[MEAM (force field)] Fe₃Co (space group Cmmm), uniaxial strain ∥ [100]: -0.8%: volume = 12 Å³/atom
[DFT (r2SCAN)] La₂TiVO₆ (space group P4/mmm): density of states within about 0.2 eV of the Fermi level = 0.445 states/eV per atom, spin polarisation near the Fermi level = 28.83 %, largest spin moment on one atom = 1.896 μB
[DFT-PBEsol] TaMoN (space group P4/nmm), (110) in-plane biaxial strain of -2.25%, no out-of-plane cell relaxation: density of states within about 0.2 eV of the Fermi level = 0.243 states/eV per atom, energy relative to the unstrained cell = 33.44 meV/atom, mean in-plane stress, positive in tension = -20.64 GPa
[DFT-PBE] AuSbS2 (space group C2/m), at 1.5 GPa: lattice constant a = 6.957 Å, lattice constant b = 3.872 Å, lattice constant c = 7.368 Å, density = 7.449 g/cm³, mean distance to the nearest neighbour = 2.634 Å, shortest distance from Au to its first shell of neighbours = 2.585 Å
[DFT-PBEsol] ordered Pt₂Ge₀.₅Si₀.₅ (space group P6̄m2): density of states within about 0.2 eV of the Fermi level = 0.450 states/eV per atom
[DFT-PBE] Sr2PtO2S2 (space group Imm2), at 6 GPa: lattice constant a = 4.028 Å, lattice constant b = 4.511 Å, lattice constant c = 13.89 Å, density = 6.139 g/cm³, mean distance to the nearest neighbour = 2.249 Å, shortest distance from O to its first shell of neighbours = 2.025 Å
[DFT-PBEsol] VCo₂NiSi₂ (space group Pmn2₁): density of states within about 0.4 eV of the Fermi level = 0.991 states/eV per atom
[PET-OMat-S (machine-learned potential)] CuPt-ordered GaAs₀.₅Sb₀.₅ (space group R3m), +1.6% equibiaxial strain in (112̄0): energy relative to the unstrained cell = 4.743 meV/atom, mean in-plane stress, positive in tension = 1.690 GPa
[DFT-PBE] B-Nb2O5 (space group C2/c), +1% uniaxial strain along [010]: mean electron effective mass = 1.20 m_e; vs observed: Nb2O5 (α): electron mass 4 m_e (oxygen-deficient, n-type, Seebeck effect)
[MACE-MPA-0+D3(BJ) (machine-learned potential)] ordered GaTe₀.₂₅Se₀.₆₂₅S₀.₁₂₅ (space group Pm): formation energy = -0.5 eV/atom
[DFT-PBEsol] PtCu₂NiSi₄ (space group Pm): density of states within about 0.2 eV of the Fermi level = 0.343 states/eV per atom
[DFT-PBEsol] ordered In₀.₅Al₁.₅O₃ (space group R3), +2.4% equibiaxial strain in (0001): mean electron effective mass = 0.33 m_e